When a neutral Cs-site vacancy (16-fold site) in Cs4BeP2 (R-3m) (28-atom cell) is calculated with mBEEF (remark: doubtful), the M_tot per cell is 0.997 μB. We ran DFT (PBEsol) on Cd at the Ir position in NaBaIrH6 (F-43m) (1 in 4) and found that its M_tot per cell is 0.999 μB and its largest local spin magnetic moment μ_spin is 0.077 μB. When In substituting for Si in CsSiP2O7F (P21) (1 in 4) is calculated with DFT (PBEsol), the M_tot per cell is 1 μB and the largest local spin magnetic moment μ_spin is 0.105 μB. When a neutral Cl-site vacancy in CsCrVCl6 (P312) (27-atom cell) is calculated with r2SCAN+rVV10, the M_tot per cell is 19 μB and the largest local spin magnetic moment μ_spin is 3.508 μB. We ran DFT (r2SCAN) on Rh substituting for Cu in delafossite YCuO2 (R-3m) (14.3% Rh) and found that its M_tot per cell is 2 μB. When a neutral Mg interstitial in MgGeNb2O8 (Cm) (36-atom cell) is calculated with DFT (LDA), the M_tot per cell is 0.000 μB and the largest local spin magnetic moment μ_spin is 0.000 μB. We ran DFT (LDA) on a neutral Rb interstitial in RbLiTeCl6 (P312) (27-atom cell) and found that its M_tot per cell is 0.997 μB and its largest local spin magnetic moment μ_spin is 0.110 μB. When neutral antisite Mg on the Sc sublattice in Mg2Sc3MnS8 (R-3m) (28-atom cell) is calculated with HSE12s, the M_tot per cell is 7 μB and the largest local spin magnetic moment μ_spin is 4.117 μB. We ran DFT (LDA) on Ca substituting for Sc in Sc3IrO6 (R-3) (1 in 12) and found that its M_tot per cell is 1 μB and its largest local spin magnetic moment μ_spin is 0.309 μB. We ran r2SCAN+D4 on a neutral Zn-site vacancy (site 3 of 3) in KNaZn3O4 (Cm) (27-atom cell) and found that its M_tot per cell is 1.99 μB and its largest local spin magnetic moment μ_spin is 0.698 μB. We ran DFT (PBEsol) on Si at the Mo position (4-fold site) in β′-MoO3 (1 in 8) and found that its M_tot per cell is 2 μB and its largest local spin magnetic moment μ_spin is 0.658 μB. When Ga at the Sn position in Ca2SnO4 (Pbam) (1 in 8) is calculated with DFT (r2SCAN), the M_tot per cell is 1 μB and the largest local spin magnetic moment μ_spin is 0.126 μB.